First-principles data

crystal & space group & method & result \\
\hline
Pt$_3$PdSr$_2$Ge$_4$ & P-4m2 & r2SCAN meta-GGA & shear modulus 34.1 GPa; Young's modulus 92.7 GPa; Poisson ratio 0.36; density 9.77 g/cm³; hydrostatic bulk modulus 108 GPa; universal anisotropy index 0.95 \\
GaZn$_2$Sc$_2$ & Cmmm & r2SCAN meta-GGA & field gradient Vzz (Sc) -1.27 ×10²¹ V/m²; field gradient's asymmetry (Sc) 0.28; quadrupole coupling size (Sc) 6.76 MHz; highest NQR line (Sc) 1.44 MHz; field gradient Vzz (Zn) 5.94 ×10²¹ V/m²; field gradient's asymmetry (Zn) 0.65 \\
SnIn$_4$Au$_5$ & I4/m & r2SCAN meta-GGA & electrons per atom (filled shells, Au 5d) 9.6; band centre from the Fermi level (filled shells, Au 5d) -4.73 eV; electrons per atom (filled shells, In 5s) 1.5; band centre from the Fermi level (filled shells, In 5s) -5.07 eV; electrons per atom (filled shells, In 5p) 1.8; band centre from the Fermi level (filled shells, In 5p) -3.72 eV \\
LaPb$_2$SbO$_6$ & R-3 & r2SCAN meta-GGA & electron effective mass 0.47 electron masses \\